DFT results

## P-doped SiC (3×10¹⁶ cm⁻³) under +0.6% strain
VASP (r²SCAN) results
binding energy: 44.1 meV
square root of the mean-square radius: 2.96 nm
freezeout temperature: 137 K

## InP doped with silicon to a concentration of 1.2×10¹⁵ cm⁻³ at a strain of +0.52%
VASP (PBEsol) results
binding energy: 57.9 meV
square root of the mean-square radius: 1.97 nm
freezeout temperature: 103 K

## +0.35%-strained Si with Al doping of 1 × 10¹⁵ cm⁻³
VASP (PBEsol) results
binding energy: 40.7 meV
square root of the mean-square radius: 2.65 nm
freezeout temperature: 76.5 K

## crystal of InP strained to +0.58% and doped with 1×10¹³ cadmium atoms per cubic centimeter
VASP (r²SCAN) results
binding energy: 42.3 meV
square root of the mean-square radius: 2.41 nm
freezeout temperature: 49.2 K

## GaP:Mg ([Mg] = 1×10¹⁴ cm⁻³, ε = +0.6%)
effective-mass theory with HSE06 parameters and dopant level results
binding energy: 43.5 meV

## GaAs:Ge ([Ge] = 1×10¹⁴ cm⁻³, ε = +0.3%)
effective-mass theory with HSE06 parameters and dopant level results
binding energy: 29.2 meV
square root of the mean-square radius: 3.41 nm

## crystal of InP strained to +0.5% and doped with 2×10¹³ magnesium atoms per cubic centimeter
effective-mass theory with HSE06 parameters and dopant level results
binding energy: 31.7 meV
square root of the mean-square radius: 3.12 nm

## Hg-doped InP (1×10¹⁶ cm⁻³) under +0.6% strain
VASP (r²SCAN) results
binding energy: 61.6 meV
square root of the mean-square radius: 1.80 nm
freezeout temperature: 140 K

## zinc-doped GaP (doping level 1×10¹⁷/cm³, strain +0.32%)
VASP (r²SCAN) results
binding energy: 56.3 meV
square root of the mean-square radius: 2.10 nm
freezeout temperature: 185 K

## strained Si:As (N_As = 5.7×10¹⁴ cm⁻³, ε = +0.08%)
VASP (r²SCAN) results
binding energy: 38.1 meV
square root of the mean-square radius: 2.83 nm
freezeout temperature: 61.4 K

## Zn-doped InP (2×10¹⁶ cm⁻³) under +0.2% strain
VASP (PBEsol) results
binding energy: 38.3 meV
square root of the mean-square radius: 2.85 nm
freezeout temperature: 106 K

## crystal of GaP strained to +0.5% and doped with 4×10¹³ carbon atoms per cubic centimeter
VASP (PBEsol) results
binding energy: 44.8 meV
square root of the mean-square radius: 2.52 nm
freezeout temperature: 58.0 K

## Si:Ga ([Ga] = 3×10¹³ cm⁻³, strain ε = +0.32%)
effective-mass theory with HSE06 parameters and dopant level results
binding energy: 46.2 meV

## InP with 4×10¹³ cm⁻³ Ca at +0.6% strain
VASP (r²SCAN) results
binding energy: 28.9 meV
square root of the mean-square radius: 3.38 nm

## Cd-doped GaP (5×10¹⁶ cm⁻³) under +0.39% strain
VASP (PBEsol) results
binding energy: 60.5 meV
square root of the mean-square radius: 1.99 nm
freezeout temperature: 174 K

## crystal of InP strained to +0.6% and doped with 4×10¹³ carbon atoms per cubic centimeter
effective-mass theory with HSE06 parameters and dopant level results
binding energy: 35.8 meV

## GaAs:Si ([Si] = 1.8×10¹⁴ cm⁻³, ε = +0.3%)
effective-mass theory with HSE06 parameters and dopant level results
binding energy: 26.4 meV
square root of the mean-square radius: 3.72 nm

## GaP doped with beryllium to a concentration of 1×10¹⁵ cm⁻³ at a strain of +0.45%
effective-mass theory with HSE06 parameters and dopant level results
binding energy: 46.1 meV

## Si with 1.5×10¹⁴ cm⁻³ B at +0.5% strain
VASP (PBEsol) results
binding energy: 33.9 meV
square root of the mean-square radius: 3.08 nm
freezeout temperature: 53.5 K